| Compound | Case | Theory | tr(ε^S)/3 (static, relative) | Smallest principal component of the clamped static dielectric tensor | Intermediate principal static κ at fixed strain | Highest principal static relative permittivity at constant strain |
|---|---|---|---|---|---|---|
| dual cation-doped m-ZrO2 (P21/c) with Gd on 3.12% and Ga on 3.12% of cation sites and charge-compensating vacancies on 1.56% of O sites | fully relaxed, single Zr30GdGaO63 SQS | PBEsol | 20.6 | 17.7 | 21.4 | 22.8 |